## HgO₂ (C2/m)
r²SCAN+rVV10 results
hole mass (along b): 0.63 m_e
hole mass (at 10° from [101]): 0.89 m_e
hole mass (at 2° from [10−1]): 6.0 m_e

## Ca₂CeHfP₄ (P2/m)
r2SCAN meta-GGA results
hole mass (along b): 0.56 m_e
hole mass (at 8° from a): 0.61 m_e
hole mass (at 8° from the normal to the ab plane): 1.1 m_e

## Ag₂Bi₂PdO₆ (C2/m)
r2SCAN meta-GGA results
hole mass (at 8° from [101]): 0.89 m_e
hole mass (along b): 5.4 m_e
hole mass (at 3° from [10−1]): 5.9 m_e

## C7H12N4O3S (P21)
r²SCAN+rVV10 results
hole mass (along b): 6.9 m_e
hole mass (at 3° from a): 8.7 m_e
hole mass (at 3° from the normal to the ab plane): 25 m_e

## KLa₅C₂Cl₁₀ (P2₁/c)
r²SCAN+rVV10 results
hole mass (at 2° from a): 16 m_e
hole mass (along b): 35 m_e
hole mass (at 2° from the normal to the ab plane): 42 m_e

## Li₂HfZrRh₂Ge₂ (P4̄m2)
r2SCAN meta-GGA results
hole mass (in the ab plane): 0.94 m_e
hole mass (along c): 1.1 m_e

## PtIn10S10 (Pbam)
r²SCAN+rVV10 results
hole mass (along c): 0.78 m_e
hole mass (along a): 1.3 m_e
hole mass (along b): 1.5 m_e

## SrPbI₄ (P2/m)
r²SCAN+rVV10 results
hole mass (at 15° from [101]): 0.54 m_e
hole mass (at 23° from [10−1]): 2.8 m_e
hole mass (along b): 4.2 m_e

## Rb₃KZn₂Pb₂ (Pm)
r2SCAN meta-GGA results
hole mass (at 13° from [10−1]): 0.72 m_e
hole mass (along b): 1.1 m_e
hole mass (at 16° from [101]): 3.7 m_e

## Rb3TiF8 (Cmcm)
r2SCAN meta-GGA results
hole mass (along c): 6.0 m_e

## Tl₂CaBr₈ (C2/m)
r²SCAN+rVV10 results
hole mass (along b): 0.88 m_e
hole mass (at 4° from [10−1]): 3.7 m_e
hole mass (at 28° from the normal to the ab plane): 6.5 m_e

## K₃NpSb₂Te₆ (C2/m)
r²SCAN+rVV10 results
hole mass (at 2° from the normal to the ab plane): 22 m_e
hole mass (along b): 39 m_e

## Cs₂Tl₃AgF₁₂ (R3̄m)
r2SCAN meta-GGA results
hole mass (in the ab plane): 47 m_e

## Li6Po2Se (I4/mmm)
r2SCAN meta-GGA results
hole mass (in the ab plane): 0.53 m_e
hole mass (along c): 1.1 m_e

## K₂Au(HF₂)F₄ (P1̄)
r2SCAN meta-GGA results
hole mass (at 5° from [011]): 2.7 m_e
hole mass (at 6° from the normal to the bc plane): 18 m_e

## NaCdAlF₆ (Pnma)
r2SCAN meta-GGA results
hole mass (along a): 16 m_e
hole mass (along b): 21 m_e
hole mass (along c): 49 m_e

## C₂₈H₁₆Br₄N₄ (P1̄)
r²SCAN+rVV10 results
hole mass (at 18° from the normal to the bc plane): 3.5 m_e
hole mass (at 19° from b): 5.3 m_e
hole mass (at 20° from the normal to the ab plane): 9.4 m_e

## MoO(P₂O₇) (Pnma)
r2SCAN meta-GGA results
hole mass (along b): 1.1 m_e
hole mass (along a): 23 m_e
hole mass (along c): 28 m_e

## Cs₂CoSe₂ (Ibam)
r²SCAN+rVV10 results
hole mass (along c): 1.7 m_e
hole mass (along b): 12 m_e
hole mass (along a): 20 m_e

## RuAsTe (P21)
r2SCAN meta-GGA results
hole mass (at 12° from a): 0.62 m_e
hole mass (along b): 1.2 m_e
hole mass (at 12° from the normal to the ab plane): 3.4 m_e

## GdAg₃Br₆ (C2)
r²SCAN+rVV10 results
hole mass (at 4° from [10−1]): 0.59 m_e
hole mass (at 4° from [101]): 4.3 m_e
hole mass (along b): 6.6 m_e

## KLiP₂O₆ (C2/c)
r2SCAN meta-GGA results
hole mass (at 15° from [101]): 21 m_e

## Na₂ZnCl₂F₂ (C2/m)
r2SCAN meta-GGA results
hole mass (along b): 0.56 m_e
hole mass (at 6° from [10−1]): 4.9 m_e
hole mass (at 26° from the normal to the ab plane): 13 m_e

## Cu₁₁V₆O₂₆ (P1̄)
r2SCAN meta-GGA results
hole mass (at 7° from c): 15 m_e
hole mass (at 34° from the normal to the bc plane): 23 m_e
hole mass (at 35° from b): 40 m_e

## Cm₂GeBr₂ (P3̄m1)
r²SCAN+rVV10 results
hole mass (in the ab plane): 1.0 m_e
hole mass (along c): 24 m_e

## C₁₁H₂₀Cl₃GaN₂ (P1̄)
r²SCAN+rVV10 results
hole mass (at 26° from [111]): 5.5 m_e
hole mass (at 16° from c): 15 m_e
hole mass (at 9° from [1−10]): 32 m_e

## C₁₄H₈N₂ (P2₁/c)
r²SCAN+rVV10 results
hole mass (along b): 4.5 m_e
hole mass (along c): 6.2 m_e
hole mass (normal to the bc plane): 7.5 m_e

## MgCoMnF₆ (P3̄1c)
r²SCAN+U results
hole mass (in the ab plane): 11 m_e
hole mass (along c): 3.4 m_e

## Rb₂Cu₂CrS₄ (P4₂/mcm)
r2SCAN meta-GGA results
hole mass (in the ab plane): 0.85 m_e
hole mass (along c): 6.8 m_e

## LaMnInSe₃ (Cmcm)
r²SCAN+rVV10 results
hole mass (along a): 0.52 m_e
hole mass (along c): 1.2 m_e
hole mass (along b): 1.6 m_e

## SrCrOsO6 (P312)
r2SCAN meta-GGA results
hole mass (in the ab plane): 0.83 m_e

## BaMn₂O₄(O₂)₂ (Fddd)
r2SCAN meta-GGA results
hole mass (along a): 1.6 m_e
hole mass (along b): 7.5 m_e
hole mass (along c): 7.8 m_e